Computed values

We ran PBEsol ΔSCF on r2SCAN+rVV10 geometries on a Si atom (bonded to 2 F, and to Co and Si of the surface) of intact adsorbed SiF2 on clean Si-Co-Si trilayer-terminated CoSi2(111) (surface coverage 0.91 nm⁻²) (remark: not checked against measurements) and found that its ΔBE(Si 2p3/2) vs. Si bonded to 2 F in gas-phase SiF2, after adding the work function Φ of the adsorbate-free surface is -3.85 eV.
When interstitial H near the interface of amorphous ZrO2 on amorphous SiO2 (1.3 Å into the amorphous SiO2 from interface 1, bonded to 1 O at charge +1, bonded to 1 Si at charge -1) is calculated with r2SCAN meta-GGA (remark: one site in one model; a metastable level in HSE06; the H stays a proton, with its electrons on the stack's own atoms; its depth differs with its charge; the same calculation in HSE06 missed its lab check), the defect level (0/-1) above EV of a-ZrO2 is 1.46 eV.
When the reaction SiH3(g) + H* → SiH4(g) (abstraction by a radical) at a surface Ge atom next to Ge on Si(001)-(2×1)-H surface (surface cell area 2.36 nm²) is calculated with r2SCAN+rVV10, the d(Si–H) at the TS (bond formed) is 2.06 Å, the d(Ge–H) at the TS (bond cleaved) is 1.61 Å and the lower bound on the imaginary frequency of the transition state is 619 cm⁻¹.
We ran GGA-PBEsol on H-for-O substitution in a monoclinic HfO2(010) stack with TiN(001) electrodes on both sides and 7.5 extra O per nm² (at interface 1, 2.0 Å away from the last atomic plane of the electrode, bonded to 1×Hf and 1×Ti, 9.4×10¹³ cm⁻²) (remark: one site in one model; the defect moves or rebonds away from this site) and found that its number of electrons the electrode gains from the defect, from Bader analysis is 1.51 and its atoms-in-molecules (AIM) net charge on the hydrogen atom is 0.63 e.